Calculated properties

Compound  Symmetry  Theory  Remark  Result
bilayer of GaTe  -  r²SCAN+rVV10  this method failed a lab check: work of separation  separation energy per unit area 0.228 J m⁻²
YNiOs  Imma  DFT-r2SCAN  -  density ρ 11.27 g/cm3; E_compound − E_competing phases 9 meV atom⁻¹; cohesive energy 5.99 eV atom⁻¹; DOS at the Fermi level 0.76 per eV per atom
NiGe on top of AlGaSb2 (001)  -  DFT-r2SCAN  -  areal energy density of the interface 0.781 J m⁻²
tetragonal BaCu2O2 (001) on top of tetragonal InGaP2 (100) [zincblende (110)], fit 2  -  r²SCAN+rVV10  -  work of separation per unit area 1.07 J m⁻²; shortest interfacial contact distance 1.87 angstrom; dipole potential step across the interface -1.56 eV